Computed values

the elementary step MoCl4* → MoCl3* + Cl* on O-covered Mo(110) with 6.2 preadsorbed O atoms per nm² (1.12 nm² cell) was studied in harmonic transition-state theory on optB88-vdW//rev-vdW-DF2 (remark: the same calculation in rev-vdW-DF2 missed its lab check on clean surfaces' barriers; the layer rearranges into a higher form than its reference, and a lower one may exist; may be too fast, as any rise to the separated fragments isn't counted), where its log10 of the unblocked reaction probability per gas-surface encounter at 300 °C (no blocking by the layer) equals 0.0.